Simulation summary

crystal; system; method; mean Bader charge of Al [e]; mean Bader charge of Ti [e]; mean Bader charge of Be [e]; mean Bader charge of N [e]
B1-phase AlN with Be occupying 8.33% and Ti occupying 8.33% of cation sites; σ = 0, single SQS configuration, Al40Be4Ti4N48; r2SCAN+rVV10; 2.54; 2.11; 1.75; -2.44